Simulation summary

## MgZn5As4 (I41cd)
HSE06 hybrid DFT results
theoretical Eg: 1.2 eV